DFT results

amorphous HfO2 film surface with an areal OH density of 6.7/nm², reaction C8H17S* + H* → OctSH at a full inhibitor layer of 1-octanethiol (bound by OctSH + OH* → C8H17S* + H2O; 4.2 per nm²), 1.19 nm² cell by transition-state theory on r²SCAN+rVV10 (remark: this method missed its lab check on layers' densities and losses; one patch of a glass that a learned potential made; the loss may only thin the layer) => log10 of the net rate per site in s⁻¹ at 150 °C, ignoring competing reactions 3.5, log10 of the net rate per site in s⁻¹ at 250 °C, ignoring competing reactions 6.7, log10 of the net rate per site in s⁻¹ at 350 °C, ignoring competing reactions 8.7, log10 of the net rate per site in s⁻¹ at 450 °C, ignoring competing reactions 9.8
clean (0001) facet of Ru, methoxo(methyl)bis(methylcyclopentadienyl)hafnium adsorbed, 1.01 nm² cell by transition-state theory on rev-vdW-DF2//r²SCAN+rVV10 (remark: this method missed its lab check on desorption; crowded by its periodic images; the adsorbed molecule has a nearly broken bond) => Arrhenius E_des for intact molecular desorption at 250 °C 1.93 eV, log10(k_des/s⁻¹) for molecular desorption at 150 °C -1.5, log10(k_des/s⁻¹) for molecular desorption at 250 °C 2.9, log10(k_des/s⁻¹) for molecular desorption at 350 °C 5.9, log10(k_des/s⁻¹) for molecular desorption at 450 °C 8.0
bare TiN(100), reaction LaCp3 → C15H14La* + H* (by C-H scission, on the surface's metal atoms; LaCp3 = tris(cyclopentadienyl)lanthanum) at a full inhibitor layer of butanethiol (bound by BuSH → C4H9S* + ½ H2; 5.6 per nm²), less one molecule per cell,, 1.78 nm² cell, gas at 10 Pa by transition-state theory on optB88-vdW//r²SCAN+rVV10 (remark: not checked against measurements; from a constrained structure, not a true saddle; the inhibitors move aside, over an unknown barrier; the reference layer relaxed to a lower form; with estimated vibrations) => decadic logarithm of the rate coefficient in s⁻¹ for reaction out of the adsorbed state at 250 °C -20.6
clean (110) facet of W, reaction MoO2Cl2 → MoO2Cl2* (between the inhibitors) at a full inhibitor layer of butanethiol (bound by BuSH → C4H9S* + ½ H2; 6.1 per nm²), less one molecule per cell,, 1.48 nm² cell, gas at 10 Pa by transition-state theory on rev-vdW-DF2//r²SCAN+rVV10 (remark: not checked against measurements; from a constrained structure, not a true saddle; the inhibitors move aside, over an unknown barrier; the reference layer relaxed to a lower form; the top may be a constrained point on the way into the layer; with estimated vibrations) => log10 of the reactive uptake coefficient at 400 °C -1.9